ScCuBeP₂ (space group P3m1, trigonal) / r2SCAN / imaginary part of the interband dielectric function at 0.5 eV 0.92 / imaginary part of the interband dielectric function at 0.75 eV 3.1 / imaginary part of the interband dielectric function at 1 eV 6.1 / imaginary part of the interband dielectric function at 1.25 eV 13 / imaginary part of the interband dielectric function at 1.5 eV 18 / imaginary part of the interband dielectric function at 2 eV 17
PtSbTe (space group Pmn2₁, orthorhombic) / r2SCAN+rVV10 / imaginary part of the interband dielectric function at 3 eV 22 / imaginary part of the interband dielectric function at 5 eV 8.5